DFT results

bare Cu₂O (111) substrate, surface Cu atom (bonded to 2 O, and to Cl of the adsorbate; 0.5 Å below the adsorbate-free surface's top heavy atom) beside reacted Si2Cl6 (split into Cl4Si2 (on Cu and O) and 2 × Cl (on Cu)), adsorbed at an areal density of 0.81/nm² by r2SCAN+rVV10 (remark: another termination may be more stable; the surface is metastable, as it has a lower form; other products may be lower) => shortest Cu–O bond length 1.89 angstrom, longest Cu–O bond length 1.90 angstrom, bond length between surface Cu and adsorbate Cl 2.55 angstrom